Simulation summary

* diamond cubic Si, Li_i–Au_Si pair, charge state +1, total spin 3/2, approximate point group C3v: r²SCAN on HSE06 geometries (remark: the ground state is unsure) combined contribution of all gold atoms to the net spin magnetisation 0.42 electrons, combined contribution of all lithium atoms to the net spin magnetisation 0.07 electrons, combined contribution of all silicon atoms to the net spin magnetisation 2.52 electrons